Compound, Space group, Case, Functional, Remark, Result
ordered Ga₀.₅Al₁.₅O₃(11-20) surface, "R-3, no. 148", t_film = 9.7 Å, DFT (PBEsol), -, CBM depth below vacuum 4.3 eV
Mg₂PCl, "P-6m2, no. 187", -, DFT-LDA, -, calculated E_gap 1.0 eV
hexagonal TaB₂, -, "Hf on the Ta site, doped at 1 in 8, biaxially strained by +0.75% in the (0001) plane", LAK, -, substitution energy -1.2 eV
GeSb₂Se₄, -, 2D slab, DFT (r2SCAN), doubtful, VBM depth below vacuum 4.9 eV